Al-substituted polar orthorhombic HfO2 with Al on 6.25% of cation sites and 1.56% of the O sites vacant to compensate it, (001) film at 0% biaxial strain, one quasi-random Hf30Al2O63 cell | r²SCAN+rVV10 | ⟨Z*⟩ of Al: 3.35 e | ⟨Z*⟩ of Hf: 5.15 e | ⟨Z*⟩ of O: -2.56 e
wurtzite Al0.75Sc0.25N alloyed with Mg and Zr at 8.33% and 8.33% of the cation sites, respectively, stress-free, one quasi-random Al28Sc12Zr4Mg4N48 cell | r²SCAN+rVV10 | average Born effective charge of Al perpendicular to the c axis: 2.64 e | average cc component of the Born effective charge tensor of Al: 2.77 e | average Born effective charge of Zr perpendicular to the c axis: 3.84 e | average cc component of the Born effective charge tensor of Zr: 4.26 e | average Born effective charge of Sc perpendicular to the c axis: 3.01 e | average cc component of the Born effective charge tensor of Sc: 3.31 e
wurtzite AlN alloyed with Ca and Ti at 8.33% and 8.33% of the cation sites, respectively, (0001) film at -3% biaxial strain, one quasi-random Al40Ca4Ti4N48 cell | r²SCAN+rVV10 | average Born effective charge of Al perpendicular to the c axis: 2.57 e | average cc component of the Born effective charge tensor of Al: 2.71 e | average Born effective charge of Ca perpendicular to the c axis: 2.23 e | average cc component of the Born effective charge tensor of Ca: 2.39 e | average Born effective charge of Ti perpendicular to the c axis: 3.50 e | average cc component of the Born effective charge tensor of Ti: 3.84 e
wurtzite Al0.75Sc0.25N alloyed with Mg and Si at 2.08% and 2.08% of the cation sites, respectively, stress-free, one quasi-random Al34Sc12SiMgN48 cell | r²SCAN+rVV10 | average Born effective charge of Al perpendicular to the c axis: 2.61 e | average cc component of the Born effective charge tensor of Al: 2.73 e | average Born effective charge of Sc perpendicular to the c axis: 2.97 e | average cc component of the Born effective charge tensor of Sc: 3.25 e | average Born effective charge of Mg perpendicular to the c axis: 1.89 e | average cc component of the Born effective charge tensor of Mg: 1.91 e
wurtzite AlN alloyed with Ca and Sn at 12.5% and 12.5% of the cation sites, respectively, stress-free, one quasi-random Al36Ca6Sn6N48 cell | r²SCAN+rVV10 | average Born effective charge of Al perpendicular to the c axis: 2.58 e | average cc component of the Born effective charge tensor of Al: 2.68 e | average Born effective charge of Sn perpendicular to the c axis: 3.19 e | average cc component of the Born effective charge tensor of Sn: 3.41 e | average Born effective charge of Ca perpendicular to the c axis: 2.12 e | average cc component of the Born effective charge tensor of Ca: 2.18 e
AlN (wurtzite), Y content 8.33% of cation sites, (0001) film at +1% biaxial strain, one quasi-random Al44Y4N48 cell | r²SCAN+rVV10 | average Born effective charge of Al perpendicular to the c axis: 2.56 e | average cc component of the Born effective charge tensor of Al: 2.72 e | average Born effective charge of Y perpendicular to the c axis: 3.18 e | average cc component of the Born effective charge tensor of Y: 3.38 e | average Born effective charge of N perpendicular to the c axis: -2.61 e | average cc component of the Born effective charge tensor of N: -2.77 e
wurtzite Al0.67Sc0.33N with Be on 2.08% of the cation sites and O on 2.08% of the anion sites, stress-free, one quasi-random Al31Sc16BeN47O cell | r²SCAN+rVV10 | average Born effective charge of Al perpendicular to the c axis: 2.63 e | average cc component of the Born effective charge tensor of Al: 2.76 e | average Born effective charge of Sc perpendicular to the c axis: 3.01 e | average cc component of the Born effective charge tensor of Sc: 3.27 e | average Born effective charge of Be perpendicular to the c axis: 1.74 e | average cc component of the Born effective charge tensor of Be: 1.89 e
wurtzite AlN alloyed with Mg and Sn at 4.17% and 4.17% of the cation sites, respectively, stress-free, one quasi-random Al44Mg2Sn2N48 cell | r²SCAN+rVV10 | average Born effective charge of Al perpendicular to the c axis: 2.54 e | average cc component of the Born effective charge tensor of Al: 2.69 e | average Born effective charge of Mg perpendicular to the c axis: 1.82 e | average cc component of the Born effective charge tensor of Mg: 1.91 e | average Born effective charge of Sn perpendicular to the c axis: 3.12 e | average cc component of the Born effective charge tensor of Sn: 3.43 e